Calculated properties

OH-terminated α-cristobalite SiO2(101) with 4.9 single Si-OH groups per nm², band of the Si-O stretch of OH bonded to Si (one mode per cell) at the reacting site after the step O-H* + InMe3 → O-InMe2* + CH4, supercell cross-section 1.6 nm² / rev-vdW-DF2 (remark: not checked against measurements; the product may have lower forms) / per-cell infrared absorption intensity for light polarized normal to the surface: 38 km/mol
amorphous InGaZnO4 surface carrying 6.9 × 10¹⁴ OH/cm², band of the bend of OH bonded to In and Zn (the lower in wavenumber of 2 such; one mode per cell) at the reacting site before the step O-H* + O-SiH2(NEt2)* → (O)2SiH2* + HNEt2 (earlier: SiH2(NEt2)2 binds at O-H and loses NEt2 as HNEt2), supercell cross-section 1.2 nm² / r2SCAN+rVV10 (remark: not checked against measurements; one small patch, and a learned potential made the glass; less sure, as it couples to atoms that were held) / per-cell infrared absorption intensity for light polarized normal to the surface: 4.6 km/mol
clean 2×1-reconstructed Si(001) surface, band of the rock of SiH2 bonded to Cl and Ge (one mode per cell) at the reacting site after the step SiH3Cl(g) → SiH2Cl* + H* (at the two atoms of one dimer (bare Si and bare Ge)), supercell cross-section 2.4 nm² / PBEsol (remark: not checked against measurements; the product may have lower forms) / per-cell infrared absorption intensity for light polarized normal to the surface: 1.1 km/mol
bare α-Al2O3(0001) slab, band of the rock of CH3 bonded to Si (the lower in wavenumber of 2 such; one mode per cell) at the reacting site after the step SiMe2(NMe2)2 → SiMe2(NMe2)* + NMe2*, supercell cross-section 1.4 nm² / r2SCAN+rVV10 (remark: not checked against measurements; other bonds also changed, which the equation doesn't show; the product may have lower forms) / per-cell infrared absorption intensity for light polarized normal to the surface: 0.5 km/mol
hydroxylated monoclinic ZrO2(001), with 7.5 bridging OH per nm², band of the O-H stretch of hydrogen-bonded OH bonded to two Zr (the lower in wavenumber of 2 such; one mode per cell) at the reacting site after the step O-H* + SiMe3(NMe2) → O-SiMe3* + HNMe2, 1.1 nm² cell / PBEsol (remark: not checked against measurements; the product may have lower forms) / per-cell infrared absorption intensity for light polarized normal to the surface: 3.5 km/mol
β-Si3N4(0001) with 6.0 NH2 and 6.0 NH per nm², band of the Si-N stretch of NH2 bonded to Si (mixed with the motion of the slab's own bonds; the higher in wavenumber of 2 such; 2 modes per cell) at the reacting site after the step Ru(chd)(CO)3 → Ru(chd)(CO)2* + CO (chd = 1,3-cyclohexadiene), 1.5 nm² cell / PBEsol (remark: not checked against measurements; the product may have lower forms) / per-cell infrared absorption intensity for light polarized normal to the surface: 33 km/mol
OH/H-terminated Ge(100)-(2×1) (one of each per dimer, all OH on the same side of the dimer row), band of the Ge-O stretch of OH bonded to Ge (2 modes per cell) at the reacting site after the step O-H* + HfCl4 → O-HfCl3* + HCl, supercell cross-section 1.3 nm² / PBEsol (remark: not checked against measurements; the product may have lower forms) / per-cell infrared absorption intensity for light polarized normal to the surface: 24 km/mol
clean Mo(110), band of the bend of SiH bonded to three Mo (the higher in wavenumber of 2 such; one mode per cell) at the reacting site before the step Cl* + SiH3* → SiH3Cl (earlier: SiH3Cl dissociates at its bond to Cl), supercell cross-section 1.1 nm² / PBEsol (remark: not checked against measurements) / per-cell infrared absorption intensity for light polarized normal to the surface: 0.0 km/mol
otherwise clean Si0.25Ge0.75(001)-2×1, band of the bend of SiH bonded to two Ge and Si (mixed with the bend of SiH bonded to three Ge; the higher in wavenumber of 2 such; one mode per cell) at the reacting site before the step H* + H* → H2(g) (at neighbouring atoms of two dimers in one row (Si-H and Si-H)), supercell cross-section 2.5 nm² / PBEsol (remark: not checked against measurements) / per-cell infrared absorption intensity for light polarized normal to the surface: 0.0 km/mol
hydroxylated m-HfO2(-111) (2.3 terminal OH and 2.3 μ-OH per nm²), band of the torsion of OH bonded to Hf (mixed with the motion of the slab's own bonds; one mode per cell) at the reacting site before the step O-H* + RuCp2 → O-Ru(C5H5)* + CpH, supercell cross-section 1.3 nm² / r2SCAN+rVV10 (remark: not checked against measurements; less sure, as it couples to atoms that were held) / per-cell infrared absorption intensity for light polarized normal to the surface: 16 km/mol
Si0.5Ge0.5(100) with OH bonded to each dimer's Si and H bonded to its Ge, alternating from side to side along the dimer row, band of the bend of OH bonded to Si (mixed with the Si-O stretch of OH bonded to Si; motion of the slab's own bonds; one mode per cell) at the reacting site after the step O-H* + Hf(NMe2)4 → O-Hf(NMe2)3* + HNMe2, supercell cross-section 1.2 nm² / PBEsol (remark: not checked against measurements; one random arrangement of the alloy; the product may have lower forms) / per-cell infrared absorption intensity for light polarized normal to the surface: 0.1 km/mol
bare Ir(111), band of the rock of CH2 bonded to C and Ir (mixed with the rock of CH3 bonded to C; one mode per cell) at the reacting site before the step Et* + H* → C2H6 (earlier: C2H6 dissociates at a bond to H), 1.0 nm² cell / PBEsol (remark: not checked against measurements) / per-cell infrared absorption intensity for light polarized normal to the surface: 0.0 km/mol
(10-10) surface of AlN with one NH2 group bonded to each outermost aluminum and one hydrogen atom to each outermost nitrogen, band of the rock of CH3 bonded to N (mixed with the antisymmetric N-C stretch of CH3 bonded to N; the 3rd highest in wavenumber of 3 such; 6 modes per cell) at the reacting site after the step N-H* + Hf(NMe2)4 → N-Hf(NMe2)3* + HNMe2, supercell cross-section 0.9 nm² / rev-vdW-DF2 (remark: not checked against measurements; the product may have lower forms) / per-cell infrared absorption intensity for light polarized normal to the surface: 1.5 km/mol
W(110) covered by half a monolayer of O in 3-fold hollow sites with (2×1) periodicity, band of the umbrella of CH3 bonded to N (mixed with the antisymmetric deformation of CH3 bonded to N; 2 modes per cell) at the reacting site after the step SiMe3(NMe2) → SiMe3* + NMe2*, supercell cross-section 1.1 nm² / r2SCAN+rVV10 (remark: not checked against measurements; the product may have lower forms) / per-cell infrared absorption intensity for light polarized normal to the surface: 0.1 km/mol
bare Rh(111), band of the rock of CH3 bonded to O (2 modes per cell) at the reacting site before the step OMe* + H* → MeOH (earlier: MeOH dissociates at a bond to H), 1.0 nm² cell / rev-vdW-DF2 (remark: not checked against measurements) / per-cell infrared absorption intensity for light polarized normal to the surface: 0.0 km/mol
bare Ru(0001), band of the bend of CH bonded to two C and Ru (mixed with the rock of CH3 bonded to C; the 3rd highest in wavenumber of 4 such; 2 modes per cell) at the reacting site after the step Cu(acac)2 → Cu(acac)* + acac*, 1.0 nm² cell / r2SCAN+rVV10 (remark: not checked against measurements; the product may have lower forms) / per-cell infrared absorption intensity for light polarized normal to the surface: 2.5 km/mol